Compound & Symmetry & System & Functional & Result \\
\hline
GeSi$_{5}$ & No. 10 & in the SnSi$_{5}$ lattice & HSE06 & computed smallest direct gap 1.355 eV \\
Ag$_{6}$InSn & No. 123 & (100) plane strained biaxially by +2% & PBE & energy relative to the unstrained cell 1.567 meV/atom; mean in-plane stress, positive in tension 0.824 GPa \\